With r2SCAN+rVV10, we obtain for a short-circuited Hf(0001)/wurtzite Ga$_{0.67}$Sc$_{0.33}$N(0001)/Hf(0001) capacitor (8 cation planes thick, ordered alloy with zigzag chains of the rarer cation, hcp Hf strained to fit the film, single domain, at the interface that the polarization points away from) (remark: not checked against measurements; an interface reacted; the film reconstructed here) an areal density of contacts from the film's Sc to the electrode's Hf of 14.1 per nm², a shortest length of contacts from the film's Sc to the electrode's Hf of 3.16 Å and a mean length of contacts from the film's Sc to the electrode's Hf of 3.52 Å.
Calculations on Si(100)-p(2×2) + 10.2 I/nm², adsorbed on the bare buckled-dimer surface (lateral cell area of 1.18 nm²) with r2SCAN+rVV10 (remark: a rebuilt layer, which a real surface needn't reach; from a provisional projection) yield a mean ICOHP of the intact back bonds to Si before the modification (surface Si bonded to 1 I of the added atoms) of -5.75 eV and a mean ICOHP of the intact back bonds to Si after the modification (surface Si bonded to 1 I of the added atoms) of -5.28 eV.
With binary-encounter-Bethe (BEB) theory on G0W0 levels//ωB97X-D3(BJ), we obtain for gaseous Si(tBu)F2 (name: (tert-butyl)difluorosilicon) (remark: not checked against measurements) an electron-impact ionization rate coefficient (Maxwellian electrons, kT = 2 eV) of 2.7e-16 m³/s, an electron-impact ionization rate coefficient (Maxwellian electrons, kT = 3 eV) of 2.4e-15 m³/s, an electron-impact ionization rate coefficient (Maxwellian electrons, kT = 5 eV) of 1.7e-14 m³/s and an electron-impact ionization rate coefficient (Maxwellian electrons, kT = 10 eV) of 9.9e-14 m³/s.
With HSE06, we obtain for a substitutional Sn impurity at the Ga site adjacent to a N interstitial in α-GaN (global-minimum configuration found for each charge state) (remark: the pair may not be bound; not checked against measurements) a transition level above valence band (+2/+1) of 1.31 eV, a pressure coefficient of the transition level's height above the valence band (+2/+1) of -9 meV/GPa and a pressure coefficient of the transition level's depth below the conduction band (+2/+1) of 48 meV/GPa.